* tetragonal copper gallium scandium sulfide (Cu2GaScS4) (I-4): WC (remark: doubtful) m_h* (harmonic average over directions) 2.681 mₑ
* orthorhombic hafnium oxide (HfO2) (Pbcn), uniaxial ε_[001] = +1.5%, ε_⊥ = 0: GLLB-SC m_h* (harmonic average over directions) 2.707 mₑ
* chalcopyrite CdSnP2 (I-42d): rSCAN m_h* (harmonic average over directions) 0.154 mₑ
* SnPt3S8 (C2/m), -1.2% biaxial strain in the (100) plane: rev-vdW-DF2 m_h* (harmonic average over directions) 0.949 mₑ, E(ε) − E(0) 3.213 meV/atom, average in-plane stress (tensile positive) -2.190 GPa
* orthorhombic HfSi2O6 (C222), at 5 GPa: mBJ (remark: doubtful) m_h* (harmonic average over directions) 3.528 mₑ
* orthorhombic Cs3H2F (Cmmm): DFT-r2SCAN m_h* (harmonic average over directions) 0.675 mₑ, ΔE relative to the I4/mmm configuration 0.509 meV/atom
* cubic Li9NSe3 (Pm-3m): DFT-PBEsol m_h* (harmonic average over directions) 0.705 mₑ, polycrystalline shear modulus in the Voigt-Reuss-Hill approximation 35.23 GPa, Hill Young's modulus E_H 83.39 GPa, single-crystal elastic constant C11 82.68 GPa, single-crystal elastic constant C12 24.54 GPa
* trigonal Y2InGaC2O2 (P3m1): WC m_h* (harmonic average over directions) 0.562 mₑ
* triclinic C18H12Br4 (P-1), ε_biax = +2.4% in the (001) plane: r2SCAN+D3(BJ) (remark: doubtful) m_h* (harmonic average over directions) 0.638 mₑ
* rhombohedral CeNF (R-3m): DFT-PBEsol m_h* (harmonic average over directions) 1.476 mₑ, polycrystalline shear modulus in the Voigt-Reuss-Hill approximation 62.62 GPa, Hill Young's modulus E_H 162.5 GPa, single-crystal elastic constant C11 226.7 GPa, single-crystal elastic constant C12 102.1 GPa
* monoclinic C3H6N6O5 (P21/c), at 3 GPa: PBEsol+D3(BJ) (remark: doubtful) m_h* (harmonic average over directions) 6.766 mₑ
* orthorhombic magnesium lead tin selenide (Mg2PbSnSe4) (Pmm2): GAM m_h* (harmonic average over directions) 0.470 mₑ